{"compound": "cesium auride", "space_group": "No. 194", "method": "r2SCAN+rVV10", "bulk modulus [GPa]": 23}
{"compound": "Ga3KP4Zn", "space_group": "No. 160", "method": "DFT-r2SCAN", "volume [Å³ per atom]": 21.4}
{"compound": "CdZnBr4", "space_group": "I41cd", "method": "DFT-r2SCAN", "density [g/cm³]": 4.16, "energy above competing phases [meV/atom]": 35, "cohesive energy [eV/atom]": 2.33}
{"compound": "rock-salt TiC", "space_group": "Fm-3m", "method": "Meep, on r2SCAN", "wire-grid extinction ratio at 365 nm [dB]": 31.8, "wire-grid transmittance at 365 nm [%]": 65}